## ZnO (F-43m)
PBE+D3(BJ) results
calculated smallest direct gap: 0.670 eV
experiment: band gap = 3.27 eV (zinc blende)

## rhombohedral Mg1 O6 Zn5 (R3, rhombohedral)
HSE06@PBE results
calculated smallest direct gap: 2.855 eV

## zinc-blende InP (F-43m), +0.75% uniaxial strain along [110]
HSE06@PBE results
calculated smallest direct gap: 1.201 eV
experiment: unstrained InP (F-43m): band gap = 1.35 eV (300 K)

## TlReS4 (I41/amd)
PBE results
calculated smallest direct gap: 1.123 eV

## SiGe (P3m1)
r2SCAN+rVV10 results
calculated smallest direct gap: 1.154 eV

## I1 Mg1 P1 Zn1, two-dimensional structure
HSE06@PBE results
calculated smallest direct gap: 1.980 eV

## cubic tetraiodogermane (P-43m, cubic), in the unit cell of SnI4
HSE06 results
calculated smallest direct gap: 2.094 eV

## 15R-carborundum (R3m, rhombohedral)
PBE+D3 results
calculated smallest direct gap: 3.272 eV
experiment: SiC (cubic, F-43m): smallest direct gap = 6.0 eV (300 K)